| Compound | Space group | System | Method | Result |
|---|---|---|---|---|
| ordered CdS0.25Se0.5Te0.25(100) slab | #121 | 6.1 Å film | HSE06 | average nearest-neighbor distance 2.651 angstrom; film thickness measured between the outermost atomic centers 4.524 angstrom; closest atom–atom distance 2.591 angstrom |
| Sc2SiSe(001) slab | #63 | 7.4 Å film | r2SCAN | average nearest-neighbor distance 2.620 angstrom; film thickness measured between the outermost atomic centers 6.107 angstrom; closest atom–atom distance 2.426 angstrom |
| Sc2InAl2N5 | Imm2 | (010) surface, 8.8 Å film | HSE06 | average nearest-neighbor distance 2.116 angstrom; film thickness measured between the outermost atomic centers 6.800 angstrom; closest atom–atom distance 2.028 angstrom |
| BaSrIn | - | (110)-oriented film, about 14 Å thick, with Na for the outermost Ba | PBEsol | average nearest-neighbor distance 3.397 angstrom; distance between the outermost atomic planes 11.31 angstrom; distance from a substituent to the closest unsubstituted atom of the slab 3.383 angstrom |
| TmTl | - | (110)-oriented film, about 11 Å thick, with Zn for the outermost Tl | PBEsol | average nearest-neighbor distance 3.098 angstrom; distance between the outermost atomic planes 7.724 angstrom; distance from a substituent to the closest unsubstituted atom of the slab 3.014 angstrom |
| NiSn2(010) slab | #62 | 6.0 Å film | r2SCAN | average nearest-neighbor distance 2.534 angstrom; film thickness measured between the outermost atomic centers 5.184 angstrom; closest atom–atom distance 2.502 angstrom |
| Nb2FePd | P4/mmm | (110) surface, 6.0 Å film | r2SCAN | average nearest-neighbor distance 2.580 angstrom; film thickness measured between the outermost atomic centers 3.988 angstrom; closest atom–atom distance 2.496 angstrom |
| CdO(110) slab | #140 | 10.8 Å film | HSE06 | average nearest-neighbor distance 2.201 angstrom; film thickness measured between the outermost atomic centers 8.615 angstrom; closest atom–atom distance 2.180 angstrom |
| SrSc2In3(101) slab | #123 | 13.8 Å film | r2SCAN | average nearest-neighbor distance 3.094 angstrom; film thickness measured between the outermost atomic centers 12.26 angstrom; closest atom–atom distance 2.922 angstrom |
| HfCu2Si2 | I4/mmm | (100) surface, 7.4 Å film | r2SCAN | average nearest-neighbor distance 2.399 angstrom; film thickness measured between the outermost atomic centers 5.936 angstrom; closest atom–atom distance 2.296 angstrom |
| MgV5Ru6 | - | (001)-oriented film, about 13 Å thick ({110} on the underlying cubic axes), with Ni for the outermost Ru | PBEsol | average nearest-neighbor distance 2.476 angstrom; distance between the outermost atomic planes 10.44 angstrom; distance from a substituent to the closest unsubstituted atom of the slab 2.341 angstrom |
| HfPd4Au4(001) slab | #139 | 5.8 Å film | r2SCAN | average nearest-neighbor distance 2.770 angstrom; film thickness measured between the outermost atomic centers 3.948 angstrom; closest atom–atom distance 2.662 angstrom |